Simulation summary

| Crystal | Space group | Method | Bulk elastic modulus [GPa] |
|---|---|---|---|
| CoCu₁₁ | C2/m, monoclinic | PET-OMat-S (machine-learned potential) | 147 |
| In₃AlP₂As₂ | P3m1, trigonal | DFT (r2SCAN) | 67 |